{"compound": "Y₄As₂Te₃", "space_group": "P-43m, no. 215", "method": "r2SCAN", "theoretical minimum direct energy gap [eV]": 0.299}